Computed values

Compound & Symmetry & Case & Method & Remark & Energy of formation [eV per atom] \\
\hline
Ta$_{2}$MoGa & No. 123 & - & PET-MAD-S 1.6 (machine-learned potential) & - & -0.22 \\
CuFeSb & No. 160 & - & PBEsol & - & 0.08 \\
AgBiW2O8 & C2/m & - & HSE06 & - & -1.73 \\
Ag$_{3}$Pd$_{2}$Sn & No. 5 & - & rev-vdW-DF2 & - & -0.09 \\
Cs$_{2}$ScAgF$_{6}$ & No. 225 & - & PBEsol & - & -2.95 \\
HgZn2SSe2 & I-4m2 & - & LDA & doubtful: it includes the strain energy of another functional's geometry & -0.53 \\
Ni$_{5}$Sn & No. 65 & - & MACE-MPA-0 (machine-learned potential) & - & -0.09 \\
CdGeTeO6 & P312 & - & r2SCAN+rVV10 & - & -1.51 \\
Co$_{3}$Ru$_{3}$Ge$_{2}$Si & No. 189 & - & optB88-vdW & doubtful: it includes the strain energy of another functional's geometry & -0.06 \\
PdPtNi$_{2}$Ge$_{2}$ & No. 11 & - & MACE-MPA-0 (machine-learned potential) & - & -0.42 \\
Ga$_{2}$SeS & No. 160 & two-dimensional structure, 1-layer-thick film & LDA & doubtful: it includes the strain energy of another functional's geometry & -0.60 \\
TaIr & No. 141 & - & HSE06 & doubtful: it includes the strain energy of another functional's geometry & -0.66 \\
TaWMo & No. 107 & - & HSE06 & doubtful: it includes the strain energy of another functional's geometry & -0.17 \\
Cs$_{2}$LiAgBr$_{4}$ & No. 99 & - & rVV10 & - & -1.63 \\
MgCd$_{2}$Y$_{4}$Ag & No. 107 & - & SG4 & doubtful: it includes the strain energy of another functional's geometry & -0.28 \\
RbNbCl$_{6}$ & No. 148 & - & r2SCAN & - & -1.74 \\
Cr2Fe5 & I4/mmm & - & r2SCAN & - & 0.14 \\
Ca$_{2}$Pt$_{2}$GaSn$_{3}$ & No. 8 & - & PBEsol & - & -0.78 \\
Y3NiLiCuAl3 & P-62c & - & PBEsol & - & -0.41 \\
CaMgGa2Al & I-4m2 & - & r2SCAN+rVV10 & - & -0.42 \\
Fr$_{4}$K$_{2}$I$_{5}$Cl & No. 164 & - & PET-MAD-S 1.6 (machine-learned potential) & - & -1.85 \\
Li$_{3}$Hg$_{2}$In$_{3}$Se$_{6}$S$_{2}$ & No. 1 & - & SevenNet-0 (machine-learned potential) & - & -0.72 \\
RuP$_{3}$ & No. 2 & - & SOGGA & doubtful: it includes the strain energy of another functional's geometry & -0.60 \\
Ag$_{4}$SiCO$_{6}$ & No. 6 & - & PBEsol & - & -1.06 \\